DFT results

HSE06 run on monoclinic ZrO2 [P21/c], C on O's site, charge +1, spin 1/2, on the O site with 3 Zr at a mean 2.09 Å, about C1 symmetry, nucleus: Zr with 6 O at 2.05 to 2.30 Å and 1 C at 2.50 Å, 2.5 Å from the atom with the most spin (remark: this charge is never the stable one; the isotropic part lacks core polarization) finished: ⁹¹Zr anisotropic hyperfine coupling constant b (A∥ = a + 2b) = -9.55 MHz